Simulation summary

[r2SCAN meta-GGA] Fe3P (Fm-3m): width of the hyperbolic energy window = 0.00 eV, CIELAB chroma = 10, L* colour parameter = 84.5, red–green coordinate a* = -7, color coordinate b* = 8, lowest of the three principal plasma energies = 6.10 eV
[r2SCAN meta-GGA] GaOZr3 (Cmcm): width of the hyperbolic energy window = 0.00 eV, CIELAB chroma = 2, L* colour parameter = 75.5, red–green coordinate a* = -2, color coordinate b* = 1, lowest of the three principal plasma energies = 1.85 eV